Computed values

When an O atom (bonded to 3 In; 3.56 Å from the defect) at an O vacancy (charge +2; the missing O was bonded to 1 In, 2 Ga and 1 Zn; nearest metals Zn at 2.4 Å, Ga at 2.5 Å, In at 2.8 Å, Ga at 2.9 Å and Ga at 3.5 Å) in amorphous indium gallium zinc oxide with an atomic ratio of In:Ga:Zn = 3:2:1 is calculated with HSE06 on r²SCAN geometries (remark: such values missed their lab check; a learned potential made the glass; the sign means little, as η is near 1), the C_Q(¹⁷O) is 5.94 MHz.

When an O atom (bonded to 1 In, 1 Ga and 1 Zn; 3.26 Å from the defect) at an O vacancy holding two H (charge +2; as one H on metal and a hydroxyl; the missing O was bonded to 1 In, 1 Ga and 1 Zn; nearest metals Ga at 2.1 Å, Zn at 2.2 Å, In at 2.7 Å, Ga at 2.8 Å and Zn at 3.1 Å) in amorphous indium gallium zinc oxide with an atomic ratio of In:Ga:Zn = 1:4:1 is calculated with r²SCAN (remark: such values missed their lab check; a learned potential made the glass), the C_Q(¹⁷O) is 5.03 MHz and the EFG asymmetry parameter η is 0.20.

When an O atom (bonded to 4 Zn; 2.23 Å from the defect) at an O vacancy holding one H (charge +1; as H on metal; the missing O was bonded to 4 Zn; nearest metals Zn at 1.9 Å, Zn at 2.0 Å, Zn at 2.1 Å, Zn at 3.1 Å and Zn at 3.1 Å) in amorphous In-Zn oxide (In:Zn = 1:5) is calculated with HSE06 on r²SCAN geometries (remark: such values missed their lab check; a learned potential made the glass), the C_Q(¹⁷O) is -2.03 MHz.

When an O atom (bonded to 2 In and 1 Ga; 3.27 Å from the defect) at an O vacancy (charge 0; the missing O was bonded to 2 In and 1 Ga; nearest metals In at 1.7 Å, In at 1.9 Å, Ga at 2.0 Å, In at 3.6 Å and In at 3.8 Å) in amorphous In-Ga mixed oxide with a molar In-to-Ga ratio of 2:1 is calculated with HSE06 on r²SCAN geometries (remark: such values missed their lab check; a learned potential made the glass), the C_Q(¹⁷O) is -2.31 MHz.

We ran r²SCAN on an O atom (bonded to 2 Ga and 1 Zn; 2.56 Å from the defect) at interstitial H (charge +1; as a hydroxyl; nearest metals Ga at 2.5 Å, Ga at 2.6 Å, Ga at 2.7 Å, Zn at 2.9 Å and Ga at 2.9 Å) in amorphous Ga-Zn mixed oxide with a molar Ga-to-Zn ratio of 2:1 (remark: such values missed their lab check; a learned potential made the glass; includes a lasting rearrangement of the glass) and found that its C_Q(¹⁷O) is 5.14 MHz and its EFG asymmetry parameter η is 0.81.

When an O atom (bonded to 1 In, 1 Ga and 1 Zn; 3.40 Å from the defect) at an O vacancy with one H 3.5 Å away (charge -1; as H on metal; the missing O was bonded to 3 In and 1 Zn; the metals nearest to the vacant site are Zn at 1.5 Å, Zn at 1.7 Å, Zn at 1.8 Å, Zn at 2.4 Å and Zn at 3.2 Å) in amorphous-phase InGaZnO4 is calculated with HSE06 on r²SCAN geometries (remark: such values missed their lab check; a learned potential made the glass; metals trap two of the electrons, and in HSE06 such forms are almost never as stable as charge +1; includes a lasting rearrangement of the glass), the C_Q(¹⁷O) is 4.77 MHz.

We ran LAK on r²SCAN geometries on an O atom (bonded to 2 Ga and 1 Zn; 3.45 Å from the defect) at interstitial H (charge -1; as a hydroxyl; nearest metals Zn at 2.4 Å, Zn at 2.5 Å, Ga at 2.6 Å, Ga at 2.7 Å and Zn at 2.7 Å) in amorphous Ga-Zn mixed oxide with a molar Ga-to-Zn ratio of 1:1 (remark: such values missed their lab check; a learned potential made the glass; metals trap two of the electrons; includes a lasting rearrangement of the glass) and found that its C_Q(¹⁷O) is 3.91 MHz.

When an O atom (bonded to 1 In and 3 Zn; 2.98 Å from the defect) at an O vacancy holding two H (charge 0; as two H on metals; the missing O was bonded to 2 In and 2 Zn; nearest metals Zn at 1.9 Å, In at 2.4 Å, Zn at 2.6 Å, In at 2.8 Å and Zn at 3.0 Å) in amorphous In-Zn mixed oxide with a molar In-to-Zn ratio of 1:2 is calculated with HSE06 on r²SCAN geometries (remark: such values missed their lab check; a learned potential made the glass), the C_Q(¹⁷O) is -3.71 MHz.